Computed values

crystal, space group, system, theory, result
Ti5Si3, P63/mcm, Cr migration by the interstitial mechanism, PBEsol on r2SCAN geometries, magnetic moment of Cr in the lowest-energy state 0.96 μB
Hf, P63/mmc, interstitial Cr, DFT (r2SCAN), Cr magnetic moment 1.32 μB; trace of the relaxation volume tensor 14.6 Å3; minimum Cr-Hf distance 2.27 Å